Calculated properties

r²SCAN predicts that CaNi2Al9 [I41/amd] has an Im ε_inter at ħω = 3 eV of 16 and an Im ε_inter at ħω = 5 eV of 6.5. r²SCAN gives CaRuSb [P4/nmm] a resistivity–mean free path product along the worst axis of 31.6 ×10⁻¹⁶ Ω m². r²SCAN gives La2Pt3AuSi4 [P-4m2] an Au 5d orbital occupancy per atom of 9.5, an Au 5d-band center vs. E_F (occupied states) of -5.50 eV, a Si 3p orbital occupancy per atom of 2.9 and a Si 3p-band center vs. E_F (occupied states) of -3.81 eV. r²SCAN gives La5Co2Cu [I4/mcm] a V/N of 26.1 Å³ per atom. r²SCAN gives Ba6SrZr(BO3)6 [R-3] a Ba 5p orbital occupancy per atom of 5.9, a centre of gravity of the occupied Ba 5p states with respect to the top of the valence band of -10.51 eV, a Zr 4d orbital occupancy per atom of 1.8, a centre of gravity of the occupied Zr 4d states with respect to the top of the valence band of -3.99 eV, a B 2p orbital occupancy per atom of 1.1 and a centre of gravity of the occupied B 2p states with respect to the top of the valence band of -3.90 eV. r2SCAN+rVV10 gives Y4SbTe3 [Cmmm] a Fermi-level DOS projected onto Y 4d orbitals (per eV per Y atom) of 0.82, a Fermi-level DOS projected onto Sb 5s orbitals (per eV per Sb atom) of 0.006, a Fermi-level DOS projected onto Sb 5p orbitals (per eV per Sb atom) of 0.075, a Fermi-level DOS projected onto Te 5s orbitals (per eV per Te atom) of 0.006 and a Fermi-level DOS projected onto Te 5p orbitals (per eV per Te atom) of 0.077. r2SCAN+rVV10 predicts that K4Sn3Se8 [Ccce] has a calculated electronic band gap of 1.87 eV. r²SCAN predicts that BaMgAu4In2 [R-3m] has a wavelength of the dip in reflectivity of 590 nm and a minimum reflectance of the dip of 64 %. r2SCAN+U predicts that K2FeP2O7 [P-421m] has a Θ_CW of -14 K. r2SCAN+rVV10 gives MgHgSn2P4 [I-4] a principal EFG component V_zz at the Mg site of 0.42 ×10²¹ V/m², an electric field gradient asymmetry η at the magnesium nucleus of 0.00, an abs(C_Q) for Mg of 2.00 MHz, a highest NQR transition frequency for Mg of 0.600 MHz, a principal EFG component V_zz at the P site of -7.26 ×10²¹ V/m² and an electric field gradient asymmetry η at the phosphorus nucleus of 0.56. r2SCAN+rVV10 gives KNaGe2Cl6 [C2/c] a K 3p orbital occupancy per atom of 6.0, a centre of gravity of the occupied K 3p states with respect to the top of the valence band of -12.13 eV, a Ge 4s orbital occupancy per atom of 1.8, a centre of gravity of the occupied Ge 4s states with respect to the top of the valence band of -5.42 eV, a Ge 4p orbital occupancy per atom of 1.7 and a Cl 3p orbital occupancy per atom of 5.5. r²SCAN predicts that CeRu3Si2 [P6/mmm] has a Drude plasma energy ħΩ_p of 3.40 eV, a Fermi-surface rms average of v_F of 2.75 ×10⁵ m/s, a ρλ of 16.0 ×10⁻¹⁶ Ω m², a lowest free-carrier plasma energy of 1.84 eV, a largest principal value of ω_p of 5.29 eV and a resistivity × MFP along the best axis of 7.64 ×10⁻¹⁶ Ω m². r²SCAN predicts that Cs2CaSnF6 [Fm-3m] has an electron effective mass of 1.20 m_e. r²SCAN gives Y2Pd3Al5 [Ibam] a Drude plasma energy ħΩ_p of 2.43 eV, a Fermi-surface rms average of v_F of 3.23 ×10⁵ m/s, a ρλ of 30.5 ×10⁻¹⁶ Ω m², a lowest free-carrier plasma energy of 1.97 eV, a largest principal value of ω_p of 3.15 eV and a resistivity × MFP along the best axis of 19.3 ×10⁻¹⁶ Ω m². r²SCAN gives MgMoNi6 [P4/mmm] a CIELAB lightness L* of 86, an a* (CIELAB colour) of 0.00, a CIE b* of 0.00 and a chroma C* of 0.00. r2SCAN+rVV10 predicts that KNa2Sn2I7 [Imm2] has a K 3p orbital occupancy per atom of 6.0, a centre of gravity of the occupied K 3p states with respect to the top of the valence band of -14.63 eV, a Sn 5s orbital occupancy per atom of 1.9, a centre of gravity of the occupied Sn 5s states with respect to the top of the valence band of -6.12 eV, a Sn 5p orbital occupancy per atom of 1.8 and an I 5p orbital occupancy per atom of 5.4. r2SCAN+rVV10 gives Cs2OSeCl4 [Cmcm] a m*_DOS (electrons) of 2.9 m_e, an effective density of states in the conduction band at 300 K of 1.3e+20 per cm³, a spacing of the two lowest CBs of 0.00 eV, a hole mass of 3.4 m_e, a m_dh* of 5.6 m_e and an effective density of states at the valence band edge at 300 K of 3.3e+20 per cm³. r2SCAN+U shifted to the HSE06 gap gives Na2V3F8 [C2/m] a n_∞ of 1.47, a clamped-ion dielectric permittivity ε(∞) of 2.15, an index of refraction at 589 nm of 1.48, a long-wavelength refractive-index anisotropy of 0.035, a birefringence (λ = 589 nm) of 0.039 and an Abbe coefficient of 59. r²SCAN gives Pd5Sb [C2/m] an Im ε_inter at ħω = 0.5 eV of 84, an Im ε_inter at ħω = 0.75 eV of 60, an Im ε_inter at ħω = 1 eV of 45, an Im ε_inter at ħω = 1.25 eV of 37, an Im ε_inter at ħω = 1.5 eV of 26 and an Im ε_inter at ħω = 2 eV of 17. r²SCAN predicts that LaPdSn3 [I4mm] has an Im ε_inter at ħω = 0.5 eV of 57, an Im ε_inter at ħω = 0.75 eV of 40, an Im ε_inter at ħω = 1 eV of 35, an Im ε_inter at ħω = 1.25 eV of 38, an Im ε_inter at ħω = 1.5 eV of 34 and an Im ε_inter at ħω = 2 eV of 25. r²SCAN gives Y3Co4Ga4 [I-43m] a DOS at E_F of 0.66 per eV per atom. r2SCAN+rVV10 gives K2CaHgSb2 [Ibam] an average K Bader charge of 0.76 e, an average Ca Bader charge of 1.34 e, an average Hg Bader charge of -0.24 e and an average Sb Bader charge of -1.31 e. r²SCAN gives YAuOTe [Cmme] a modulus of rigidity of 38.5 GPa, a modulus of elasticity in tension of 100 GPa, a Poisson ratio of 0.30, a calculated density of 8.51 g/cm^3, a bulk modulus (K) of 82.5 GPa and a universal anisotropy of 0.63. r²SCAN gives ZnAl5S8 [F-43m] a DOS at E_F of 0.17 per eV per atom. r2SCAN+U predicts that Ba4SrU3O12 [C2] has a net spin moment of 0.20 μ_B/atom. r2SCAN+rVV10 shifted to the HSE06 gap gives Cs2HgO2 [I4/mmm] a direct-transition absorption onset at α = 1 × 10⁴ cm⁻¹ of 3.77 eV, a calculated absorption onset relative to the band gap of 0.33 eV, a direct-transition absorption onset at α = 10 × 10⁴ cm⁻¹ of 4.09 eV, an α at 589 nm (direct transitions only) of 0.00 per μm and an ideal solar conversion efficiency of a 0.5 micron thick PV cell without phonon-assisted absorption of 0.3 %. r2SCAN+rVV10 predicts that Li5InBr8 [F-43m] has an energy separation between the two highest valence bands of 0.00 eV. r²SCAN gives Zr3AuC [Cmcm] an Im ε_inter at ħω = 0.5 eV of 47, an Im ε_inter at ħω = 0.75 eV of 37, an Im ε_inter at ħω = 1 eV of 31, an Im ε_inter at ħω = 1.25 eV of 32, an Im ε_inter at ħω = 1.5 eV of 26 and an Im ε_inter at ħω = 2 eV of 17. r²SCAN gives Ni2AuAl3 [P4/mmm] a CIELAB lightness L* of 79, an a* (CIELAB colour) of 2, a CIE b* of -4 and a chroma C* of 5. r²SCAN gives SrMgIn2Ga2 [P-3m1] a Drude plasma energy ħΩ_p of 6.20 eV, a Fermi-surface rms average of v_F of 9.10 ×10⁵ m/s, a ρλ of 12.6 ×10⁻¹⁶ Ω m², a lowest free-carrier plasma energy of 4.61 eV, a largest principal value of ω_p of 6.86 eV and a resistivity × MFP along the best axis of 10.9 ×10⁻¹⁶ Ω m². r²SCAN gives Sr3Al4Ge2 [P-62m] an Al 3p orbital occupancy per atom of 2.3, an Al 3p-band center vs. E_F (occupied states) of -2.97 eV, a Ge 4s orbital occupancy per atom of 1.5, a Ge 4s-band center vs. E_F (occupied states) of -8.19 eV, a Ge 4p orbital occupancy per atom of 3.5 and a Ge 4p-band center vs. E_F (occupied states) of -2.00 eV. r²SCAN gives RuAl14 [P42/mnm] an Im ε_inter at ħω = 0.5 eV of 216, an Im ε_inter at ħω = 0.75 eV of 138, an Im ε_inter at ħω = 1 eV of 112, an Im ε_inter at ħω = 1.25 eV of 94, an Im ε_inter at ħω = 1.5 eV of 63 and an Im ε_inter at ħω = 2 eV of 37.